DFT results

| Compound | Symmetry | Method | Result |
|---|---|---|---|
| TiZrAs2 | P-3m1 | DFT (r2SCAN) | net magnetization 0.00 μ_B/atom |
| Al2SbP | P-4m2 | hybrid DFT (HSE06) | computed electronic band gap 1.25 eV |